rVV10 gives AuCu3-type In3Yb a ΔHf of -0.3 eV/atom.